DFT results

With B3LYP-D4/C-PCM with 12 explicit outer waters, we obtain for [VOF₂(H₂O)₃]+ in water (octahedral, singlet) an average bond distance r(V–F) of 1.788 Å, an average V–O(oxo) bond length of 1.565 Å, a mean V–O(aqua) distance of 2.093 Å, a number of solute–H···OH₂ hydrogen bonds to the outer waters of 6 and a number of H-bonds accepted from outer-shell waters of 1.
Calculations on La-doped monoclinic Hf₀.₅Zr₀.₅O₂ (P21/c) with La on 6.25% of cation sites and charge-compensating vacancies on 1.56% of O sites (clamped to the polar phase's (111) plane at +2% biaxial strain, in its own lowest orientation, one quasi-random Hf15Zr15La2O63 cell) with DFT (LDA) (remark: not checked against measurements) yield a min(apc, bpc, cpc) of 4.943 Å, a length of the middle pseudocubic axis of 5.092 Å and a longest cell edge in the pseudocubic setting of 5.301 Å.
Calculations on Se substituting for N (SeN) in AlN (charge -1, no free-carrier scattering, 1e20 defects/cm³) with HSE06 (partly with r²SCAN force constants) + T-matrix and Boltzmann transport (remark: the same calculation in r2SCAN missed its lab check on dopants that give free carriers; the defect's scattering is probably a little low) yield a mean defect scattering rate of 2 THz phonons of 1.7 ns⁻¹, a mean defect scattering rate of 3 THz phonons of 17 ns⁻¹, a mean defect scattering rate of 4 THz phonons of 220 ns⁻¹, a mean defect scattering rate of 6 THz phonons of 150 ns⁻¹, a mean defect scattering rate of 8 THz phonons of 180 ns⁻¹ and a mean defect scattering rate of 12 THz phonons of 190 ns⁻¹.
With RPBE at r²SCAN's lattice, we obtain for H at an interstitial site (Hᵢ) in beta-Si₃N₄ (charge -1, Cs symmetry) an average distance between the defect H atom and 2 neighboring Si atoms of 1.600 Å.
Calculations on the reaction HfCp(NMe2)3 → Hf(C5H5)(NMe2)2* + NMe2* (HfCp(NMe2)3 = (cyclopentadienyl)tris(dimethylamido)hafnium) at a full inhibitor layer of ethanol (bound by EtOH → C2H5O* + ½ H2; 5.7 per nm²) on bare Ru(0001) surface (1.57 nm² cell, gas at 10 Pa) with transition-state theory on r²SCAN+rVV10 (remark: not checked against measurements; an unconfirmed saddle; includes a rearrangement of the surface; the inhibitors move aside, over an unknown barrier; with estimated vibrations) yield a log10 of the pre-exponential factor for the reaction from the adsorbed state in s⁻¹ at 250 °C of 8.4 and a log10 of the first-order rate constant for reaction of the adsorbed species, in s⁻¹, at 250 °C of -8.3.
Calculations on an isolated pair of neutral S and Mo atoms (lowest electronic state found, spin-unrestricted) with scalar-relativistic CCSD(T) (remark: unlike r2SCAN's) yield a net number of unpaired electrons at 1.4 Å of 2, a net number of unpaired electrons at 1.5 Å of 2 and a net number of unpaired electrons at 1.6 Å of 2.
Calculations on the N–vacancy complex (NC–VSi) in 3C-SiC (F4̄3m, #216) (3C polytype, charge 0, spin 3/2, about C3v symmetry) with PBEsol on HSE06 geometries (remark: a state with opposed spins is lower; not HSE06's ground state) yield a combined contribution of all carbon atoms to the net spin magnetisation of 2.69 electrons, a combined contribution of all nitrogen atoms to the net spin magnetisation of 0.09 electrons and a combined contribution of all silicon atoms to the net spin magnetisation of 0.22 electrons.
With LAK on r²SCAN geometries, we obtain for a Ga atom (bonded to 5 O; 2.37 Å from the defect) at interstitial H (charge +1; as a hydroxyl; nearest metals Ga at 2.4 Å, Ga at 2.7 Å, In at 2.7 Å, Zn at 2.8 Å and Ga at 2.9 Å) in amorphous indium gallium zinc oxide with an atomic ratio of In:Ga:Zn = 2:3:1 (remark: such values missed their lab check; a learned potential made the glass) a ⁷¹Ga quadrupolar coupling constant C_Q of 14.8 MHz.
Calculations on a rhenium-on-tin substitution in rutile stannic oxide with DFT-r2SCAN yield a Bader charge of the Re atom in charge state +3 of 3.14 e, a Bader charge of the Re atom in charge state +2 of 2.91 e, a Bader charge of the Re atom in charge state +1 of 2.64 e and a Bader charge of the Re atom in charge state 0 of 2.33 e.
With optB88-vdW//rev-vdW-DF2, we obtain for the reaction SiHBr3* → SiHBr2* + Br* on Si-terminated TiSi(210) (axes b < c < a) (remark: the same calculation in rev-vdW-DF2 missed its lab check; it probably has a faster way to split) an energy barrier for the surface reaction from the adsorbed initial state of 0.09 eV and an ETS relative to the gas-phase reactant of -1.66 eV.
Calculations on wurtzite-structure AlN containing 16.7 at.% magnesium and 16.7 at.% silicon relative to total cations ((0001) film at +1% biaxial strain, one quasi-random Al32Mg8Si8N48 cell) with r²SCAN+rVV10 (remark: not checked against measurements) yield a piezoelectrically stiffened longitudinal sound velocity along the c axis of 10.52 km/s.
Calculations on an O atom (neighbours Ga at 1.93 Å (which has 4 O), In at 2.16 Å (5 O), In at 2.25 Å (6 O), In at 2.38 Å (4 O); 2.67 Å from the defect) at an O vacancy (charge +1; the missing O was bonded to 3 In and 1 Zn; nearest metals In at 1.4 Å, In at 2.5 Å, In at 2.6 Å, Zn at 2.6 Å and Zn at 3.6 Å) in amorphous In-Ga-Zn oxide (In:Ga:Zn = 2:1:1) with HSE06 on r²SCAN geometries (remark: a learned potential made the glass; it may ionize in a larger cell; this form is never the stable one in HSE06) yield a site-projected s spin magnetisation (PAW sphere) of 0.013 electrons and an atomic p spin population (PAW sphere) of 0.043 electrons.
With rev-vdW-DF2, we obtain for the CH₃CH* → CH₂CH* + H* step on the Si-terminated IrSi(011) slab (axes b < a < c) (remark: not checked against measurements) an energy of reaction with all species adsorbed separately of 0.11 eV.
With r²SCAN+rVV10, we obtain for a slab model of the monoclinic ZrO₂ (1̄01) surface (P21/c, free-standing, 8 cation layers) (at +3% biaxial strain, bare) (remark: not checked against measurements) an average net cation charge from Bader analysis in cation layer 1 from the surface, mean of both surfaces of 2.60 e, an average net cation charge from Bader analysis in cation layer 2 from the surface, mean of both surfaces of 2.66 e, an average net cation charge from Bader analysis in cation layer 3 from the surface, mean of both surfaces of 2.67 e and an average net cation charge from Bader analysis in cation layer 4 from the surface, mean of both surfaces of 2.68 e.
Calculations on the reaction O-H* + Ru(tmm)(CO)3 → O-Ru(CO)3(tmm·H)* (Ru(tmm)(CO)3 = tricarbonyl(trimethylenemethane)ruthenium) at a full inhibitor layer of acetic acid (bound by AcOH + OH* → C2H3O2* + H2O; 3.8 per nm²), less one molecule per cell, on amorphous RuO₂ film on Ru(0001) bearing 3.8 OH/nm² (model of the native oxide on Ru) (1.57 nm² cell) with r²SCAN+rVV10 (remark: one patch of a glass that a learned potential made; other bonds change too; the reference layer relaxed to a lower form) yield a Bader charge on the reacting O atom in the transition state of -0.96 e, a Bader charge on the reacting H atom in the transition state of 0.31 e, a Bader charge on the reacting Ru atom in the transition state of 0.96 e and a Bader charge on the reacting C atom in the transition state of -0.25 e.
Calculations on a surface Al atom (bonded to 6 Ru and 4 Al, and to O of the adsorbate; level with the adsorbate-free surface's top heavy atom) beside intact adsorbed acetylacetone (enol) on pristine RuAl (110) facet (coverage 1.00 per nm²) with r²SCAN on r²SCAN+rVV10 geometries yield a ground-state QTAIM charge of Al of 2.02 e and a Bader charge of Al with the core hole (hole charge included) of 0.85 e.
With r²SCAN+rVV10, we obtain for Pca21-phase HfO₂ doped with 3.12% La and 3.12% Gd (cation-site basis) and containing 1.56% compensating O vacancies (O-site basis) (stress-free, one quasi-random Hf30LaGdO63 cell) a mean static relative permittivity at constant strain of 21.5, a static dielectric constant along the long a axis at fixed strain of 19.4, a static relative permittivity εr along the b axis at constant strain of 22.5 and a static dielectric constant along the polar c axis at fixed strain of 22.6.
Calculations on Ni(PF₃)₃ adsorbed on the Si-precovered (13.0 nm⁻²), Ni/Si-terminated (111) surface of NiSi (1.54 nm² cell) with optB88-vdW//rev-vdW-DF2 (remark: the same calculation in rev-vdW-DF2 missed its lab check on clean surfaces; the search may have missed a lower arrangement of the layer) yield an energy of formation from Ni(s), HF(g), PH₃(g) and H₂(g) of -7.35 eV and an adsorption energy difference from the bare surface (positive if weaker) of 0.14 eV.
With ωB97M-V//ωB97X-D3(BJ), we obtain for dissociative electron attachment to gas-phase SO(OH) yielding O⁻ and S(OH) (remark: not checked against measurements) a reaction threshold energy from thermochemistry at 0 K of 3.48 eV.
Calculations on a Zn atom (bonded to 4 O; 3.56 Å from the defect) at an O vacancy holding one H (charge +1; as H on metal; the missing O was bonded to 4 Zn; nearest metals Zn at 1.7 Å, Zn at 2.1 Å, Zn at 2.7 Å, Zn at 2.7 Å and Ga at 3.2 Å) in amorphous Ga-Zn-O with Ga:Zn = 1:5 with DFT-r2SCAN (remark: such values missed their lab check; a learned potential made the glass) yield a ⁶⁷Zn C_Q of 18.1 MHz and an EFG asymmetry parameter η of 0.56.
With rev-vdW-DF2 with HSE06 band edges, we obtain for N substituting for Te (NTe) in 2H-MoTe₂ (with the pure elements as reservoirs) (remark: not checked against measurements) a midgap formation energy of 0.86 eV and an equilibrium charge state for a mid-gap Fermi level of -1 e.
Calculations on zb-GaN:Ti with Ti on 18.8% of cation sites and compensating cation vacancies on 6.25% (stress-free, one quasi-random Ga36Ti9N48 cell) with DFT-PBEsol (remark: not checked against measurements) yield a lattice parameter a of 4.518 Å.
With harmonic transition-state theory on optB88-vdW//rev-vdW-DF2, we obtain for the reaction Al(CH3CH(CH2)CH3)3* + TiCpCl3* → Al(CH3CH(CH2)CH3)3Cl* + TiCpCl2* on Al-terminated γ-TiAl(110) (remark: the same calculation in rev-vdW-DF2 missed its lab check on barriers; the program warned about an electronic state; a lower minimum lies just before the saddle; only an estimate, as no saddle converged) a log10 of the site-normalized forward rate constant in s⁻¹ at unit coverages, 200 °C of 7.2, a log10 of the site-normalized forward rate constant in s⁻¹ at unit coverages, 300 °C of 7.8 and a log10 of the site-normalized forward rate constant in s⁻¹ at unit coverages, 400 °C of 8.3.
Calculations on the gas-phase dissociation GaCl3(SMe2)⁻ (in loosely held pieces) → GaCl2(SMe2)⁻ + Cl with ωB97M-V//ωB97X-D3(BJ) (remark: not checked against measurements) yield a fragmentation energy at 0 K of 2.93 eV.